{"formula": "CHf4N3", "sg": "Pm-3m", "xc": "r2SCAN", "calculated density [g/cm3]": 13.50, "ΔE vs. competing phases [meV per atom]": 13, "E_coh per atom [eV/atom]": 7.66, "total density of states (TDOS) at EF [per eV per atom]": 0.26}